Simulation summary

Compound; Space group; System; Theory; Remark; Result
a Si dangling bond (backed by two O and one Si) with Al in place of the Si near the interface of SiO2 on Si(110); -; 1.4 Å into the amorphous SiO2 from interface 1; hybrid DFT (HSE06); one site in one model; "spin-only total magnetic moment of the supercell, charge state 0 0.00 μB; shortest interatomic distance from the Al atom to a bonded neighbour, O, charge state 0 1.686 Å; IAO charge on the aluminum atom (q = 0) 1.16 e"
α-cristobalite SiO2(101) with 4.9 single silanols per nm²; -; "N atom (in C6H18N3O3Zr; bonded to 2 C and Zr; one of 3 alike) of the adsorbed product of the step O-Zr(NMe2)3* + O3 → O-Zr(NMe2)2(NMeCH2-OOOH)* (earlier: Zr(NMe2)4 binds at O-H and loses NMe2 as HNMe2), coverage 0.61 per nm²"; HSE06 ΔSCF on r²SCAN+rVV10 geometries; "its lab check passed, but had no case like this; the product may have lower forms"; BE(N 1s) relative to E_vac of the surface prior to adsorption (single-line experimental calibration) 403.38 eV
iridium monosilicide; Pnma, orthorhombic; Na(Ir), rich limits set by the pure elements or spontaneous vacancies, ignoring other compounds; PBEsol on r²SCAN geometries; not checked against measurements; "Na impurity formation energy in the Ir-rich limit, referenced to bulk Na 2.45 eV; Na impurity formation energy in the Si-rich limit, referenced to bulk Na 1.00 eV"
gallium nitride; -; S(N)-Mg(Ga) pair, in its lowest form at each charge; hybrid DFT (HSE06); not checked against measurements; "relaxation volume of the defect with charge 0 14.3 Å^3; slope of the defect formation energy versus biaxial strain in the (001) plane (tensile positive) for charge state 0 -311 meV/%; strain derivative of the defect formation energy under uniaxial tension along [100], charge state 0 -106 meV/%"
ordered Mg0.5Zn0.5O; Pmc21, orthorhombic; Cu(Mg), an ordered alloy; DD-RSH-CAM; this method missed its lab check on levels; luminescence band width at 300 K for capture of an electron by the defect with charge +1 0.74 eV
monoclinic hafnia; P21/c, monoclinic; Ir(i), charge 0, spin 1/2, about C1 symmetry, nucleus: O with 3 Hf at 2.05 to 2.18 Å and 1 Ir at 2.47 Å, 2.47 Å from the atom with the most spin; hybrid DFT (HSE06); this charge is never the stable one; "¹⁷O A_iso -71.7 MHz; electron–nuclear dipolar coupling constant T for ¹⁷O (A∥ = A_iso + 2T) -22.2 MHz; N↑ − N↓ in the atom's Voronoi cell 0.147 electrons; s-orbital spin population in the atom's PAW sphere 0.009 electrons; site-projected net spin of p character (PAW sphere) 0.109 electrons"
amorphous multicomponent oxide with In, Ga and Zn cations in a mole ratio of 2:3:1; -; "O atom (bonded to 1 In and 2 Ga; 3.34 Å from the defect) at interstitial H (charge -1; as H on metal; nearest metals In at 1.7 Å, Zn at 2.7 Å, Zn at 2.9 Å, Ga at 3.3 Å and Ga at 3.8 Å)"; DFT (r2SCAN); "such values missed their lab check; a learned potential made the glass; usually not the lowest form at this charge; includes a lasting rearrangement of the glass"; "¹⁷O QCC (C_Q) 4.05 MHz; asymmetry parameter η of the electric field gradient tensor 0.68"
activated complex in the gas-phase protolytic reaction MoBr4 + CH3CH(CH3)OH → Mo(CH3CH(CH3)O)Br3 + HBr; -; triplet path; ωB97X-D3(BJ); -; "H-Br distance (forming bond) 1.56 Å; MBO of the forming H–Br bond 0.69"